Computed values

## NH-functionalized TiN(111) with all sites of the next N plane taken by NH, (dimethylamino)trimethylsilane adsorbed, lateral cell area: 0.93 nm²
r2SCAN+rVV10 results
shortest distance from the molecule's N to the surface's H: 2.19 Å
net Bader charge of the adsorbed molecule: 0.01 e